Simulation summary

A (100) slab of Ag₂CuInSe₄ in I4̄2m (10.7 Å thick film) was studied in optB88-vdW, where its work function Φ equals 5.68 eV.
The (0001) surface of Mg4Cu2Zn in R-3m (7.0 Å film) was studied in r²SCAN, where its work function Φ equals 3.40 eV.
Within r²SCAN+SOC, a (110) slab of TiAuAl in F4̄3m (8.5 Å thick film) is found to have a work function Φ of 4.14 eV.
The (100) surface of In4PAs2Sb in I-42m (15.4 Å film) was studied in MS-B86bl (remark: doubtful), where its work function Φ equals 4.38 eV.
Within HSE06, a (110) slab of Fe₃Pt₂Ni in P4/mmm (7.5 Å thick film) (remark: doubtful) is found to have a work function Φ of 4.66 eV.
Within PBEsol, a (100) slab of EuZn₂Sn₂ in P4/nmm (9.1 Å thick film) is found to have a work function Φ of 3.90 eV.
A (010) slab of Co₅PdNi₆ in Cmmm (5.2 Å thick film) was studied in r²SCAN, where its work function Φ equals 4.67 eV.
Within r²SCAN, a (110) slab of Ag₃Cu₇ in Pmmm (4.0 Å thick film) (remark: doubtful: the cells may differ in a second way, such as a distortion that only some of them made, so their differences needn't come from the stated change) is found to have a work function Φ of 4.49 eV.
Within r²SCAN, a (010) slab of PtNi₂Cu₃ in Cm (6.5 Å thick film) (remark: doubtful) is found to have a work function Φ of 4.54 eV.
A (101) slab of MnIr₂Al₃ in P4/mmm (11.2 Å thick film) was studied in HSE12, where its work function Φ equals 4.18 eV.
Within r²SCAN, a (100) slab of CrFe₃Ir₄ in I4/mmm (3.7 Å thick film) (remark: doubtful) is found to have a work function Φ of 4.98 eV.
Within r²SCAN, a (101) slab of FeCoPd₄ in P4/mmm (10.5 Å thick film) is found to have a work function Φ of 4.48 eV.
A (112̄0) slab of ScSe in P6̄m2 (12.6 Å thick film) was studied in HSE06, where its work function Φ equals 3.21 eV.
A (0001) slab of Mn₃Sn in P6₃/mmc (8.5 Å thick film) was studied in PBEsol, where its work function Φ equals 4.55 eV.
Within r²SCAN, a (110) slab of Zr₅Ru₄Ni in P4/mmm (9.1 Å thick film) is found to have a work function Φ of 4.18 eV.
Within HSE06, a (100) slab of SrSnS₂F in P4/nmm (3.9 Å thick film) is found to have a work function Φ of 5.09 eV.